Computed values

Task: estimate the DFT (PBEsol) result for Sr3SnS4 in No. 221.
Answer: hole effective mass m_h* harmonically averaged over directions 0.052 m_0, shear modulus (VRH average) 31.99 GPa, Young's modulus (Voigt–Reuss–Hill average) 80.49 GPa, elastic constant C11 129.7 GPa and elastic constant C12 18.33 GPa

Task: estimate the DD-RSH-CAM result for C9H6CrO3 (benzene chromium tricarbonyl) in No. 11.
Answer: calculated lowest direct band-gap energy E_dir 6.193 eV

Task: estimate the HSE12s result for W3S2Se2Te2 in No. 156 (-3% biaxial strain in the (0001) plane, other dimensions held).
Answer: calculated lowest direct band-gap energy E_dir 0.724 eV

Q: What does rSCAN give for pyrochlore Lu2Os2O7 (remark: doubtful: it includes the strain energy of another functional's geometry)?
A: The formation energy is -2.3 eV per atom.